DFT results

- α-quartz SiO2 in P3221, B on Si's site next to N on O's site, charge 0, spin 1, about C1 symmetry, nucleus: O with 1 B at 1.43 Å and 1 Si at 1.61 Å, 2.34 Å from the atom with the most spin: HSE (remark: the ground state is unsure; HSE06, which gave the structure, may spread the hole too far) principal ¹⁷O hyperfine value (smallest in size) -5.49 MHz, principal ¹⁷O hyperfine value (middle in size) -6.70 MHz, principal ¹⁷O hyperfine value (largest in size) -32.3 MHz, core-polarization part of the isotropic ¹⁷O hyperfine coupling 7.47 MHz